Simulation summary

| Crystal | Symmetry | Case | Method | Remark | Enthalpy of formation [eV per atom] | observed |
|---|---|---|---|---|---|---|
| cotunnite lead chloride | - | - | r2SCAN | - | -1.4 | formation enthalpy = -85.9 kcal/mol (single crystal, 298 K, emf) |
| Be2Zn3SSe4 | Imm2 | - | HSE06 | - | -0.9 | - |
| Cd4HgSeTe4 | I-4, tetragonal | - | HSE06 | doubtful: it includes the strain energy of another functional's geometry | -0.6 | - |
| 4Ha-tantalum diselenide | - | sheet, 1-layer-thick film | r²SCAN+D3(BJ) | - | -0.8 | - |
| TaTiP2 | Pc | - | PBEsol | - | -1.1 | - |
| Nb2MoSi2 | P4/mbm | - | PET-OMat-S (machine-learned potential) | - | -0.5 | - |
| Ba2NbN3 | C2/c | - | PET-MAD-S 1.6 (machine-learned potential) | - | -1.3 | - |
| BaPbHfNbO6 | F-43m | - | MACE-MPA-0 (machine-learned potential) | - | -2.8 | - |
| Sc2SnN | P63/mmc, hexagonal | - | LDA | doubtful: it includes the strain energy of another functional's geometry | -1.6 | - |
| Cu3Al2Te6 | R3, rhombohedral | - | LDA | doubtful: it includes the strain energy of another functional's geometry | 0.0 | - |
| Ga3Al3N5Sb | P3m1, trigonal | - | rev-vdW-DF2 | - | -0.9 | - |
| ScGaAl8N10 | C2/m | - | PBEsol | - | -1.3 | - |